* tantalum nitride (TaN) (P-62m): PBEsol + spin-orbit coupling critical temperature Tc (Coulomb pseudopotential μ* = 0.10) 0.00 K, critical temperature Tc (Coulomb pseudopotential μ* = 0.16) 0.00 K
* CrVO4-type O₄PTi: r2SCAN+U F_vib(50 K) 94 meV per atom, F_vib(100 K) 93 meV per atom, F_vib(200 K) 88 meV per atom, F_vib(298 K) 76 meV per atom, F_vib(600 K) 10 meV per atom, F_vib(1000 K) -129 meV per atom
* dysprosium nickel gallium selenide (Dy₃NiGaSe₇) (P6₃): r²SCAN average frequency weighted by the Dy partial VDOS 93 cm^-1, average frequency weighted by the Ni partial VDOS 138 cm^-1, average frequency weighted by the Ga partial VDOS 186 cm^-1, average frequency weighted by the Se partial VDOS 144 cm^-1
* terbium sulfide (TbS₂) (P2₁/c), negative charge carriers (e⁻): HSE06 S (600 K, doping 1e+18 cm⁻³) -452 μV K⁻¹, S (600 K, doping 1e+19 cm⁻³) -258 μV K⁻¹, S (600 K, doping 1e+20 cm⁻³) -96 μV K⁻¹